Crystal	Symmetry	Functional	Result
La2Zn2Ge	C2/m	DFT-r2SCAN	imaginary part of the interband dielectric function at 0.5 eV 57; imaginary part of the interband dielectric function at 0.75 eV 51; imaginary part of the interband dielectric function at 1 eV 40; imaginary part of the interband dielectric function at 1.25 eV 30; imaginary part of the interband dielectric function at 1.5 eV 26; imaginary part of the interband dielectric function at 2 eV 27
Y5NiIr4	P4/mmm	DFT-r2SCAN	imaginary part of the interband dielectric function at 0.5 eV 98; imaginary part of the interband dielectric function at 0.75 eV 65; imaginary part of the interband dielectric function at 1 eV 36; imaginary part of the interband dielectric function at 1.25 eV 23; imaginary part of the interband dielectric function at 1.5 eV 17; imaginary part of the interband dielectric function at 2 eV 9.6
CuAu4Zn2Sn	R-3m	DFT-r2SCAN	imaginary part of the interband dielectric function at 0.5 eV 112; imaginary part of the interband dielectric function at 0.75 eV 87; imaginary part of the interband dielectric function at 1 eV 45; imaginary part of the interband dielectric function at 1.25 eV 30; imaginary part of the interband dielectric function at 1.5 eV 18; imaginary part of the interband dielectric function at 2 eV 9.6
Pt5AgP2	Immm	DFT-r2SCAN	imaginary part of the interband dielectric function at 0.5 eV 38; imaginary part of the interband dielectric function at 0.75 eV 43; imaginary part of the interband dielectric function at 1 eV 34; imaginary part of the interband dielectric function at 1.25 eV 29; imaginary part of the interband dielectric function at 1.5 eV 25; imaginary part of the interband dielectric function at 2 eV 19
TiTaFeRu	P4mm	DFT-r2SCAN	imaginary part of the interband dielectric function at 3 eV 24; imaginary part of the interband dielectric function at 5 eV 16
NiFeCr4S8	F-43m	DFT-r2SCAN	imaginary part of the interband dielectric function at 0.5 eV 26; imaginary part of the interband dielectric function at 0.75 eV 22; imaginary part of the interband dielectric function at 1 eV 8.5; imaginary part of the interband dielectric function at 1.25 eV 7.0; imaginary part of the interband dielectric function at 1.5 eV 4.6; imaginary part of the interband dielectric function at 2 eV 8.1
NbRuZn4	F-43m	DFT-r2SCAN	imaginary part of the interband dielectric function at 0.5 eV 46; imaginary part of the interband dielectric function at 0.75 eV 25; imaginary part of the interband dielectric function at 1 eV 31; imaginary part of the interband dielectric function at 1.25 eV 18; imaginary part of the interband dielectric function at 1.5 eV 22; imaginary part of the interband dielectric function at 2 eV 34
IrSnAs	P2_1/c	DFT-r2SCAN	imaginary part of the interband dielectric function at 0.5 eV 64; imaginary part of the interband dielectric function at 0.75 eV 43; imaginary part of the interband dielectric function at 1 eV 25; imaginary part of the interband dielectric function at 1.25 eV 18; imaginary part of the interband dielectric function at 1.5 eV 14; imaginary part of the interband dielectric function at 2 eV 9.6
ScTaPd6	P4/mmm	DFT-r2SCAN	imaginary part of the interband dielectric function at 0.5 eV 13; imaginary part of the interband dielectric function at 0.75 eV 18; imaginary part of the interband dielectric function at 1 eV 15; imaginary part of the interband dielectric function at 1.25 eV 19; imaginary part of the interband dielectric function at 1.5 eV 29; imaginary part of the interband dielectric function at 2 eV 40
La2ZrRh4Ge3	P-4m2	DFT-r2SCAN	imaginary part of the interband dielectric function at 3 eV 17; imaginary part of the interband dielectric function at 5 eV 9.0
Sc4PdPt3	P4/mmm	DFT-r2SCAN	imaginary part of the interband dielectric function at 0.5 eV 33; imaginary part of the interband dielectric function at 0.75 eV 12; imaginary part of the interband dielectric function at 1 eV 9.6; imaginary part of the interband dielectric function at 1.25 eV 9.4; imaginary part of the interband dielectric function at 1.5 eV 7.4; imaginary part of the interband dielectric function at 2 eV 6.0
ordered BaIn1.5Ga2Al0.5	P-4m2	DFT-r2SCAN	imaginary part of the interband dielectric function at 0.5 eV 50; imaginary part of the interband dielectric function at 0.75 eV 32; imaginary part of the interband dielectric function at 1 eV 20; imaginary part of the interband dielectric function at 1.25 eV 24; imaginary part of the interband dielectric function at 1.5 eV 27; imaginary part of the interband dielectric function at 2 eV 27
Y6SiAs2Te3	C2/m	r2SCAN+rVV10	imaginary part of the interband dielectric function at 0.5 eV 1.4; imaginary part of the interband dielectric function at 0.75 eV 0.62; imaginary part of the interband dielectric function at 1 eV 0.68; imaginary part of the interband dielectric function at 1.25 eV 2.8; imaginary part of the interband dielectric function at 1.5 eV 4.9; imaginary part of the interband dielectric function at 2 eV 6.8
LaMgNiAl	Cmc2_1	DFT-r2SCAN	imaginary part of the interband dielectric function at 3 eV 14; imaginary part of the interband dielectric function at 5 eV 6.1
BaAg3Cd2	P6/mmm	DFT-r2SCAN	imaginary part of the interband dielectric function at 3 eV 5.5; imaginary part of the interband dielectric function at 5 eV 4.1
CaTaRh	P4/nmm	DFT-r2SCAN	imaginary part of the interband dielectric function at 0.5 eV 20; imaginary part of the interband dielectric function at 0.75 eV 15; imaginary part of the interband dielectric function at 1 eV 7.8; imaginary part of the interband dielectric function at 1.25 eV 10; imaginary part of the interband dielectric function at 1.5 eV 11; imaginary part of the interband dielectric function at 2 eV 16
cobalt dioxide	Pnnm	r2SCAN+U	imaginary part of the interband dielectric function at 3 eV 6.5; imaginary part of the interband dielectric function at 5 eV 8.8
YAlB4	Cmmm	DFT-r2SCAN	imaginary part of the interband dielectric function at 0.5 eV 70; imaginary part of the interband dielectric function at 0.75 eV 38; imaginary part of the interband dielectric function at 1 eV 20; imaginary part of the interband dielectric function at 1.25 eV 16; imaginary part of the interband dielectric function at 1.5 eV 15; imaginary part of the interband dielectric function at 2 eV 9.7
TiV2Al	F-43m	DFT-r2SCAN	imaginary part of the interband dielectric function at 3 eV 20; imaginary part of the interband dielectric function at 5 eV 7.3
V2Ni9Pt	P4/mmm	DFT-r2SCAN	imaginary part of the interband dielectric function at 3 eV 16; imaginary part of the interband dielectric function at 5 eV 5.7
Nb5GaSb2	I4/mcm	DFT-r2SCAN	imaginary part of the interband dielectric function at 0.5 eV 72; imaginary part of the interband dielectric function at 0.75 eV 51; imaginary part of the interband dielectric function at 1 eV 39; imaginary part of the interband dielectric function at 1.25 eV 31; imaginary part of the interband dielectric function at 1.5 eV 30; imaginary part of the interband dielectric function at 2 eV 23
Y2IrAgC	P4/mmm	DFT-r2SCAN	imaginary part of the interband dielectric function at 0.5 eV 25; imaginary part of the interband dielectric function at 0.75 eV 37; imaginary part of the interband dielectric function at 1 eV 22; imaginary part of the interband dielectric function at 1.25 eV 14; imaginary part of the interband dielectric function at 1.5 eV 13; imaginary part of the interband dielectric function at 2 eV 12
GdCoC	P4_2/mmc	DFT-r2SCAN	imaginary part of the interband dielectric function at 0.5 eV 29; imaginary part of the interband dielectric function at 0.75 eV 19; imaginary part of the interband dielectric function at 1 eV 17; imaginary part of the interband dielectric function at 1.25 eV 19; imaginary part of the interband dielectric function at 1.5 eV 18; imaginary part of the interband dielectric function at 2 eV 17
LaRhPtSn2	P4/nmm	DFT-r2SCAN	imaginary part of the interband dielectric function at 0.5 eV 60; imaginary part of the interband dielectric function at 0.75 eV 43; imaginary part of the interband dielectric function at 1 eV 32; imaginary part of the interband dielectric function at 1.25 eV 24; imaginary part of the interband dielectric function at 1.5 eV 18; imaginary part of the interband dielectric function at 2 eV 19
TbMnSi	P4/nmm	DFT-r2SCAN	imaginary part of the interband dielectric function at 3 eV 11; imaginary part of the interband dielectric function at 5 eV 9.0
Zr6RhN	P-1	DFT-r2SCAN	imaginary part of the interband dielectric function at 3 eV 15; imaginary part of the interband dielectric function at 5 eV 8.1
Y3Mg3RhCuGa	P-6	DFT-r2SCAN	imaginary part of the interband dielectric function at 3 eV 8.4; imaginary part of the interband dielectric function at 5 eV 6.2
BaInGa2Ge	Imm2	DFT-r2SCAN	imaginary part of the interband dielectric function at 0.5 eV 39; imaginary part of the interband dielectric function at 0.75 eV 44; imaginary part of the interband dielectric function at 1 eV 28; imaginary part of the interband dielectric function at 1.25 eV 25; imaginary part of the interband dielectric function at 1.5 eV 26; imaginary part of the interband dielectric function at 2 eV 28
Ti6CTe	R-3m	DFT-r2SCAN	imaginary part of the interband dielectric function at 0.5 eV 46; imaginary part of the interband dielectric function at 0.75 eV 34; imaginary part of the interband dielectric function at 1 eV 30; imaginary part of the interband dielectric function at 1.25 eV 31; imaginary part of the interband dielectric function at 1.5 eV 27; imaginary part of the interband dielectric function at 2 eV 27
V3WRu2	Cmmm	DFT-r2SCAN	imaginary part of the interband dielectric function at 0.5 eV 76; imaginary part of the interband dielectric function at 0.75 eV 61; imaginary part of the interband dielectric function at 1 eV 92; imaginary part of the interband dielectric function at 1.25 eV 59; imaginary part of the interband dielectric function at 1.5 eV 39; imaginary part of the interband dielectric function at 2 eV 36
BaSrAuZn	F-43m	DFT-r2SCAN	imaginary part of the interband dielectric function at 3 eV 2.8; imaginary part of the interband dielectric function at 5 eV 4.0
Mn2FeNi	P4mm	DFT-r2SCAN	imaginary part of the interband dielectric function at 3 eV 14; imaginary part of the interband dielectric function at 5 eV 6.4